Simulation summary

the reaction Si(CH3)2(OC(CH3)(CHC(CH3)(O)))* → Si(CH3)(OC(CH3)(CHC(CH3)(O)))* + CH3* on Ni(111) | harmonic transition-state theory on optB88-vdW//rev-vdW-DF2 (remark: the same calculation in rev-vdW-DF2 missed its lab check on barriers) | log10 of the forward rate constant in s⁻¹ at 200 °C 7.3 | log10 of the forward rate constant in s⁻¹ at 300 °C 8.2 | log10 of the forward rate constant in s⁻¹ at 400 °C 8.8 | log10 k_b (s⁻¹ per site, unit coverages) at 300 °C 7.3
the reaction RhF2* → RhF* + F* on Al/Rh-terminated RhAl(110) | harmonic transition-state theory on rev-vdW-DF2 (remark: this method missed its lab check on barriers; further bonds break past the saddle) | log10 of the forward rate constant in s⁻¹ at 200 °C 8.6 | log10 of the forward rate constant in s⁻¹ at 300 °C 9.5 | log10 of the forward rate constant in s⁻¹ at 400 °C 10.1 | log10 k_b (s⁻¹ per site, unit coverages) at 300 °C 9.2
reaction MoH2(Cp)* → MoH(Cp)* + H* on Mo(111) | harmonic transition-state theory on r2SCAN+rVV10//rev-vdW-DF2 (remark: the same calculation in rev-vdW-DF2 missed its lab check on barriers) | log10 of the forward rate constant in s⁻¹ at 200 °C 11.9 | log10 of the forward rate constant in s⁻¹ at 300 °C 12.1 | log10 of the forward rate constant in s⁻¹ at 400 °C 12.3 | log10 k_b (s⁻¹ per site, unit coverages) at 300 °C 10.4
HCHO* → HCO* + H* on Co(0001) | harmonic transition-state theory on r2SCAN+rVV10//rev-vdW-DF2 (remark: the same calculation in rev-vdW-DF2 missed its lab check on barriers) | log10 of the forward rate constant in s⁻¹ at 200 °C 11.2 | log10 of the forward rate constant in s⁻¹ at 300 °C 11.5 | log10 of the forward rate constant in s⁻¹ at 400 °C 11.8 | log10 k_b (s⁻¹ per site, unit coverages) at 300 °C 9.1 | log10 of the reactive sticking probability at 300 °C 0.0
reaction Ru(EtCp)2* → Ru(EtCp)* + (EtCp)* on Ru(0001) precovered with 1.3 (EtCp) per nm², supercell area of 1.59 nm² | harmonic transition-state theory on optB88-vdW//rev-vdW-DF2 (remark: the same calculation in rev-vdW-DF2 missed its lab check on clean surfaces' barriers; DFT didn't follow the whole path; may be too fast, as any rise to the separated fragments isn't counted) | log10 of the forward rate constant in s⁻¹ at 200 °C -2.2 | log10 of the forward rate constant in s⁻¹ at 300 °C 0.4 | log10 of the forward rate constant in s⁻¹ at 400 °C 2.3 | log10(s_r) at 300 °C, with s_r the reactive sticking coefficient without blocking by the layer -6.0
reaction Ta(N(CH3)2)4(NH2)* → Ta(HN(CH3)2)(N(CH3)2)3(NH)* on N-terminated ε-TaN(10-11) | harmonic transition-state theory on optB88-vdW//rev-vdW-DF2 (remark: the same calculation in rev-vdW-DF2 missed its lab check on barriers) | log10 of the forward rate constant in s⁻¹ at 200 °C 2.4 | log10 of the forward rate constant in s⁻¹ at 300 °C 4.1 | log10 of the forward rate constant in s⁻¹ at 400 °C 5.3 | log₁₀ of the backward rate constant k_b (s⁻¹) at 300 °C 0.6
the reaction SiI2OCH3* → CH3O* + SiI2* on Si-terminated TaSi2(10-12) | harmonic transition-state theory on r2SCAN+rVV10//rev-vdW-DF2 (remark: the same calculation in rev-vdW-DF2 missed its lab check on barriers) | log10 of the forward rate constant in s⁻¹ at 200 °C 9.9 | log10 of the forward rate constant in s⁻¹ at 300 °C 10.4 | log10 of the forward rate constant in s⁻¹ at 400 °C 10.7 | log10 k_b (s⁻¹ per site, unit coverages) at 300 °C 10.0
fragmentation of a C6 chain adsorbed on Si-terminated Mo3Si(110) into 2 surface-bound CCC species, chain-C6: a chain of bare carbon atoms | harmonic transition-state theory on r2SCAN+rVV10//rev-vdW-DF2 (remark: the same calculation in rev-vdW-DF2 missed its lab check on barriers; a much lower path may exist) | log10 of the forward rate constant in s⁻¹ at 200 °C -10.1 | log10 of the forward rate constant in s⁻¹ at 300 °C -5.8 | log10 of the forward rate constant in s⁻¹ at 400 °C -2.8 | log10 k_b (s⁻¹ per site, unit coverages) at 300 °C 0.1
scission of surface-bound CCCCC into surface-bound CCC and C2 on Rh(211) | harmonic transition-state theory on RPBE//rev-vdW-DF2 | log10 of the forward rate constant in s⁻¹ at 200 °C 5.4 | log10 of the forward rate constant in s⁻¹ at 300 °C 6.8 | log10 of the forward rate constant in s⁻¹ at 400 °C 7.8 | log10 k_b (s⁻¹ per site, unit coverages) at 300 °C -1.0
NH3* + I* → NH2* + HI* on Ru/Si-terminated CsCl-type RuSi(110) | harmonic transition-state theory on optB88-vdW//rev-vdW-DF2 (remark: the same calculation in rev-vdW-DF2 missed its lab check on barriers) | 200 °C forward rate constant per site at unit coverages, log10(k/s⁻¹) -5.9 | 300 °C forward rate constant per site at unit coverages, log10(k/s⁻¹) -2.8 | 400 °C forward rate constant per site at unit coverages, log10(k/s⁻¹) -0.6 | log10 k_b (s⁻¹ per site, unit coverages) at 300 °C 11.0
iodine transfer from adsorbed SiI3OCH(CH2N(CH3)2)(CH3) to the Ni/Si-terminated NiSi(111) surface leaving adsorbed SiI2OCH(CH2N(CH3)2)(CH3) | harmonic transition-state theory on optB88-vdW//rev-vdW-DF2 (remark: the same calculation in rev-vdW-DF2 missed its lab check on barriers; it probably has a faster way to split) | log10 of the forward rate constant in s⁻¹ at 200 °C 10.5 | log10 of the forward rate constant in s⁻¹ at 300 °C 10.9 | log10 of the forward rate constant in s⁻¹ at 400 °C 11.2 | log10 k_b (s⁻¹ per site, unit coverages) at 300 °C -1.9 | log10 of the reactive sticking probability at 300 °C 0.0
the reaction Ti(N(CH3)2)Cl* → TiCl* + N(CH3)2* on Si-terminated C54-TiSi2(111) | harmonic transition-state theory on r2SCAN+rVV10//rev-vdW-DF2 (remark: the same calculation in rev-vdW-DF2 missed its lab check on barriers) | log10 of the forward rate constant in s⁻¹ at 200 °C 10.7 | log10 of the forward rate constant in s⁻¹ at 300 °C 11.1 | log10 of the forward rate constant in s⁻¹ at 400 °C 11.3 | log10 k_b (s⁻¹ per site, unit coverages) at 300 °C 10.9
reaction Co(tmeda)Cl2* + Si* → Co(tmeda)Cl* + SiCl* on Co/Si-terminated CoSi(100), tmeda: tetramethylethylenediamine | harmonic transition-state theory on r2SCAN+rVV10//rev-vdW-DF2 (remark: the same calculation in rev-vdW-DF2 missed its lab check on barriers; the energy of spin polarization is rev-vdW-DF2's; the slab's lower magnetic state isn't used) | 200 °C forward rate constant per site at unit coverages, log10(k/s⁻¹) 8.2 | 300 °C forward rate constant per site at unit coverages, log10(k/s⁻¹) 9.0 | 400 °C forward rate constant per site at unit coverages, log10(k/s⁻¹) 9.6
dissociation of adsorbed CH3OH into adsorbed CH3O and H on the N/Ti-terminated TiN(100) surface | harmonic transition-state theory on rev-vdW-DF2 (remark: this method missed its lab check on barriers) | log10 of the forward rate constant in s⁻¹ at 200 °C 9.8 | log10 of the forward rate constant in s⁻¹ at 300 °C 10.2 | log10 of the forward rate constant in s⁻¹ at 400 °C 10.5 | log10 k_b (s⁻¹ per site, unit coverages) at 300 °C 6.7 | log10 of the reactive sticking probability at 300 °C -0.4
reaction Co(Cp)* → Co* + (Cp)* on Si-terminated CoSi2(111) | harmonic transition-state theory on rev-vdW-DF2 (remark: this method missed its lab check on barriers) | log10 of the forward rate constant in s⁻¹ at 200 °C -2.0 | log10 of the forward rate constant in s⁻¹ at 300 °C 0.6 | log10 of the forward rate constant in s⁻¹ at 400 °C 2.4 | log10 k_b (s⁻¹ per site, unit coverages) at 300 °C 10.4
dissociation of adsorbed CCCC into 2 adsorbed C2 on Ir(211) | harmonic transition-state theory on r2SCAN+rVV10//rev-vdW-DF2 (remark: the same calculation in rev-vdW-DF2 missed its lab check on barriers) | log10 of the forward rate constant in s⁻¹ at 200 °C 6.0 | log10 of the forward rate constant in s⁻¹ at 300 °C 7.3 | log10 of the forward rate constant in s⁻¹ at 400 °C 8.2 | log10 k_b (s⁻¹ per site, unit coverages) at 300 °C -3.0